LDA+U gives WSO₆ [P4mm] (remark: doubtful: it relaxed to a cell whose proportions differ from the given one's by over 8%) a hole mass (harmonic mean over directions) of 1.468 m_e.
DFT-PBE predicts that K₃Ta₂NbO₉ [P4/mmm] (remark: doubtful: it includes the strain energy of another functional's geometry) has an energy of formation of -2.6 eV/atom.
DFT (LDA) predicts that a 2D form of CdPb₃O₄ (+2.4% biaxial strain in its plane) has an energy relative to the unstrained cell of 7.106 meV/atom and a mean in-plane stress, positive in tension of 2.405 N/m.
MACE-MPA-0 (machine-learned potential) gives CsNiAs₂Te₇ [C2] (remark: doubtful: it relaxed to a cell whose proportions differ from the given one's by over 8%) a volume of 36 Å³/atom.
DFT-r2SCAN predicts that GeMnAlO₄ [Pnma] has a net moment of 0.0 μB/atom.
DFT (LDA) gives Ni2InSb [Pmn21] (-1.5% uniaxial strain along [001]) a density of states within about 0.2 eV of the Fermi level of 0.381 states/eV per atom, an energy relative to the unstrained cell of 0.605 meV/atom and a uniaxial stress, positive in tension of -0.680 GPa.
DFT (LDA) gives CaMg₂Bi₂ [P-3m1] (remark: without LO-TO splitting) a top optical phonon of 241 cm-1.
DFT (LDA) gives MgWO4 [I41/amd] (remark: doubtful: it includes the strain energy of another functional's geometry) an energy of formation of -2.6 eV/atom. When MgWO4 (P2/c) is measured, the formation enthalpy is -1515.1 kJ/mol (298 K).